Simulation summary

Compound & Space group & System & Method & Remark & Result \\
\hline
a free-standing (010) film of 4 cation layers cut from polar orthorhombic (Pca21) ZrO2 & - & polar axis c, with 2 H2O taken up on each face per 27 Å² cell & r²SCAN+rVV10 & this method missed its lab check; it may have no barrier to the lower form; only metastable & surface energy per unit area (mean of both faces, relative to the crystal and free H2O at 0 K) -0.13 J/m^2; binding energy per adsorbed H$_{2}$O relative to the pristine film (negative for favorable binding) -1.843 eV \\
Si2Cl6 adsorbed on bare Ru(0001) & - & coverage 0.99 per nm², intact & r²SCAN+rVV10 & this method missed its lab check; at best metastable, as a reacted form is lower in r2SCAN+rVV10 & ΔE$_{ads}$ (negative means binding) -0.93 eV \\
amorphous SiO$_{2}$ with 4.1 × 10¹⁴ F atoms/cm² & - & reaction F* + HfCp(NMe2)3 → NMe2* + Hf(C5H5)F(NMe2)2 (HfCp(NMe2)3 = (cyclopentadienyl)tris(dimethylamido)hafnium), 1.45 nm² periodic slab model & ωB97M-V//r²SCAN+rVV10 & not checked against measurements; one patch of a glass that a learned potential made; the slab has a lower form & ΔE, separated reactants → adsorbed products -1.36 eV; overall energy change of reaction from isolated reactants to isolated products -0.67 eV; byproduct desorption energy, E$_{des}$ 0.69 eV \\
amorphous In-Ga mixed oxide with a molar In-to-Ga ratio of 1:5 & - & O atom (bonded to 2 In and 2 Ga at 1.87 to 2.25 Å), undefected host, quenched structure no. 2 & HSE06 on r²SCAN geometries & such values missed their lab check; a learned potential made the glass & ¹⁷O QCC (C_Q) -3.47 MHz \\
TaN & P$\bar{6}$m2 & free-standing (0001) slab, 0.72 nm thick,, 5 atomic layers, Ta-terminated on both sides, ordered N adlayer of 6.7 atoms/nm² on the top surface, T = 300 K, transport along [11$\bar{2}$0] & PBEsol on rescaled r²SCAN geometries & not checked against measurements & ballistic Landauer conductance per unit width at μ − E$_{F}$ = -0.2 eV 8.29 G₀/nm; ballistic Landauer conductance per unit width at μ − E$_{F}$ = -0.1 eV 8.15 G₀/nm; ballistic Landauer conductance per unit width at μ − E$_{F}$ = +0.1 eV 7.01 G₀/nm; ballistic Landauer conductance per unit width at μ − E$_{F}$ = +0.2 eV 6.94 G₀/nm \\
TiCl$_{2}$* → TiCl* + Cl* on the Si/Ti-terminated C54-TiSi$_{2}$(131) surface (lattice parameters a < b < c) & - & - & r²SCAN+rVV10//rev-vdW-DF2 & the same calculation in rev-vdW-DF2 missed its lab check; the saddle has no imaginary mode on a rigid slab & intrinsic activation energy of the surface step, from the adsorbed reactant 1.27 eV \\
AlMe2(OiPr) adsorbed on Ge(100)-(2×1), with one H on each dimer atom & - & molecularly adsorbed at 0.78 per nm² & RPBE-D3//r²SCAN+rVV10 & not checked against measurements; counts from the monomer, though the vapour can be largely dimers; at best metastable, as a reacted form is lower in r2SCAN+rVV10 & ΔE$_{ads}$ (negative means binding) -0.54 eV \\
the gas-phase dissociation RuI4⁺ → RuI3 + I⁺ & - & - & ωB97M-V//ωB97X-D3(BJ) & not checked against measurements; includes a large, rough spin-orbit shift & ΔE of dissociation at 0 K 3.22 eV \\
polar o-ZrO$_{2}$ with 6.25% of the cations replaced by Sc and 1.56% of the O sites left vacant as compensation & - & (001) layer strained biaxially by -1%, random alloy modelled by a single Zr$_{30}$Sc$_{2}$O$_{63}$ SQS, no domain walls, long axis as 1 and polarization direction as 3, fluorite taken as the nonpolar reference & r²SCAN+rVV10 & not checked against measurements & clamped-film piezoelectric coefficient d$_{33}$,f along the film normal -2.80 pm/V \\
rhombohedral Bi2Te3 & R-3m & Cl on Te's site, on the 3a site with 6 Bi neighbours at a mean 3.27 Å, with the pure elements as reservoirs & r²SCAN+rVV10 with HSE06 band edges & not checked against measurements & formation energy for E$_{F}$ in the middle of the band gap -1.16 eV; defect charge state q (E$_{F}$ at midgap) 1 e \\
nitrogen vacancy point defect sitting on the 180° wall between polar domains, wall plane (21$\bar{3}$0), in AlN with the wurtzite (B4) structure & - & stepped IDB* (a kink each 2½ cells), propagating through movement of those kinks, net defect charge +1, one defect in each 123 Å² of wall & HSE06 on r²SCAN+rVV10 geometries & not checked against measurements; uncorrected for its images' field, which can attract the wall & binding energy between defect and domain wall, E$_{b}$ > 0 for attraction 0.222 eV; absolute difference in defect energy between the two domains 0.000 eV \\
ReSi & P213 & r2SCAN structure & PBEsol & - & average Fermi velocity 3.41 ×10⁵ m/s \\
product complex (PC) for the silylation TaF$_{5}$(g) + SiHCl$_{3}$(g) → Ta(SiCl$_{3}$)F$_{4}$(g) + HF(g) & - & spin singlet & PW6B95-D3(BJ)//ωB97X-D3(BJ) & not checked against measurements & ΔH(298 K) relative to separated reactants 126.9 kJ mol⁻¹ \\
CoSi$_{2}$ & Fm$\bar{3}$m & free-standing (111) slab, 3.99 nm thick,, 39-atomic-layer slab, both surfaces Si-terminated, unrelaxed spacing of 0.77 Å to the subsurface Co layer, T = 300 K, transport along [10$\bar{1}$] & r2SCAN & not checked against measurements & ballistic Landauer conductance per unit width at μ − E$_{F}$ = -0.2 eV 41.9 G₀/nm; ballistic Landauer conductance per unit width at μ − E$_{F}$ = -0.1 eV 39.6 G₀/nm; ballistic Landauer conductance per unit width at μ − E$_{F}$ = +0.1 eV 37.0 G₀/nm; ballistic Landauer conductance per unit width at μ − E$_{F}$ = +0.2 eV 34.1 G₀/nm \\
an isolated pair of neutral C and Ca atoms & - & lowest electronic state found, the interaction energy over the bare nuclei's repulsion & scalar-relativistic r²SCAN & not checked against measurements & φ(r = 0.35 Å) 0.164; φ(r = 0.4 Å) 0.135; φ(r = 0.45 Å) 0.114; φ(r = 0.5 Å) 0.0969; φ(r = 0.6 Å) 0.0694; φ(r = 0.7 Å) 0.0470 \\
gas-phase dissociative ionization e⁻ + Sn(CH2Ph)Cl3 → SnCl3⁺ + CH2Ph + 2 e⁻ & - & - & B2GP-PLYP-D3(BJ)//ωB97X-D3(BJ) & not checked against measurements; spin-contaminated & thermochemical reaction threshold ΔE(0 K) 11.27 eV \\